Simulation summary

DFT (r2SCAN) run on Cu1 Ga3 Mg2 (space group Pmm2) finished: CIELAB lightness = 89, a* value = 1, b* coordinate in CIELAB colour space = 2, metric chroma C*_ab = 2
DFT (r2SCAN) run on RhRuTe4 (space group P21/c) finished: CIELAB lightness = 76, a* value = -1, b* coordinate in CIELAB colour space = 1, metric chroma C*_ab = 1
DFT (r2SCAN) run on Ge3 Ir2 Ru1 Sc3 (space group Amm2) finished: CIELAB lightness = 71, a* value = 6, b* coordinate in CIELAB colour space = -2, metric chroma C*_ab = 7
DFT (r2SCAN) run on ScHfCu4 (space group F-43m) finished: CIELAB lightness = 77, a* value = -3, b* coordinate in CIELAB colour space = 3, metric chroma C*_ab = 4
DFT (r2SCAN) run on Au2 Pd6 Zn1 (space group C2/m) finished: CIELAB lightness = 83, a* value = 1, b* coordinate in CIELAB colour space = 5, metric chroma C*_ab = 5
DFT (r2SCAN) run on Cr3 Ni5 (space group Cmmm) finished: CIELAB lightness = 82, a* value = -3, b* coordinate in CIELAB colour space = -2, metric chroma C*_ab = 4
DFT (r2SCAN) run on BaPtCuSb2 (space group P4/nmm) finished: CIELAB lightness = 67, a* value = -1, b* coordinate in CIELAB colour space = -5, metric chroma C*_ab = 5
DFT (r2SCAN) run on Mo3NiB3 (space group Cmcm) finished: CIELAB lightness = 81, a* value = -1, b* coordinate in CIELAB colour space = 6, metric chroma C*_ab = 6
DFT (r2SCAN) run on Pt1 Ta1 (space group P4/mmm) finished: CIELAB lightness = 81, a* value = 0.00, b* coordinate in CIELAB colour space = 4, metric chroma C*_ab = 4
DFT (r2SCAN) run on B6 Hf1 Sc2 (space group P6/mmm) finished: CIELAB lightness = 68, a* value = -5, b* coordinate in CIELAB colour space = -9, metric chroma C*_ab = 10
DFT (r2SCAN) run on YInGa2 (space group P4/mmm) finished: CIELAB lightness = 87, a* value = -2, b* coordinate in CIELAB colour space = 1, metric chroma C*_ab = 3
DFT (r2SCAN) run on Ag1 Ba1 In4 Pd2 (space group R3̄m) finished: CIELAB lightness = 77, a* value = 4, b* coordinate in CIELAB colour space = 11, metric chroma C*_ab = 11
DFT (r2SCAN) run on Sc2Pt3Si5 (space group Cmc21) finished: CIELAB lightness = 76, a* value = 0.00, b* coordinate in CIELAB colour space = -1, metric chroma C*_ab = 1
DFT (r2SCAN) run on LaNiAl (space group Pnma) finished: CIELAB lightness = 78, a* value = 2, b* coordinate in CIELAB colour space = -2, metric chroma C*_ab = 3
DFT (r2SCAN) run on In1 Ru1 Y2 (space group P4/mmm) finished: CIELAB lightness = 76, a* value = 0.00, b* coordinate in CIELAB colour space = 1, metric chroma C*_ab = 1
DFT (r2SCAN) run on C4 P1 Zr6 (space group Cmcm) finished: CIELAB lightness = 72, a* value = -1, b* coordinate in CIELAB colour space = 0.00, metric chroma C*_ab = 1